Simulation summary

vdW-DF-C09 predicts that the (11-20) surface of Al2C (P63/mmc) (9.3 Å film) has an electron work function of 4.12 eV. r2SCAN+SOC predicts that the (110) surface of ZrCu2In (Fm-3m) (4.5 Å film) has an electron work function of 4.13 eV. rVV10 predicts that a two-dimensional (2D) nanosheet of Ta₂Te₂Se (#12) (1 ML) has an electron work function of 4.87 eV. HSE03 gives a (100) thin film of NbPt₃ (~9 Å thick, outermost Pt replaced by Au) an electron work function of 5.09 eV. r2SCAN meta-GGA predicts that Sr₂In₂Al(100) (#12) (slab thickness = 10.4 Å) has an electron work function of 3.07 eV. DFT (PBEsol) gives C40 TiSi₂(11-20) (#180) (slab thickness = 8.6 Å) an electron work function of 4.09 eV. Experiment gives TiSi2 (Fddd) a work function of 3.95 eV. HSE06 hybrid DFT gives Bi_Ti in a sheet of TiS₂ (substitution level 1/12) an electron work function of 6.50 eV. HSE06 hybrid DFT gives In₃Se₂S₂(110) (#12) (slab thickness = 3.7 Å) an electron work function of 5.39 eV. HSE06 hybrid DFT gives a (110) thin film of Ir₅CoAl₄ (~8 Å thick, outermost Co replaced by Cu) an electron work function of 5.04 eV. rev-vdW-DF2 gives CuMoO₄(110) (#63) (slab thickness = 9.6 Å) an electron work function of 5.20 eV. r2SCAN+D4 gives AgCu₉(100) (#12) (slab thickness = 16.2 Å) an electron work function of 4.24 eV. EV93 predicts that La₃Pt₃Ge(010) (#2) (slab thickness = 10.9 Å) has an electron work function of 2.15 eV. r2SCAN meta-GGA gives Ba₅Zn₄Ga(110) (#123) (slab thickness = 11.3 Å) an electron work function of 2.45 eV. r2SCAN meta-GGA gives Sc₄FeBi(010) (#15) (slab thickness = 12.4 Å) an electron work function of 3.12 eV. r2SCAN meta-GGA gives Hf₂TlC MAX phase(10-10) (slab thickness = 8.6 Å) an electron work function of 3.69 eV. DFT-LDA predicts that CaAg₂Zn₂(100) (#139) (slab thickness = 6.3 Å) has an electron work function of 3.97 eV.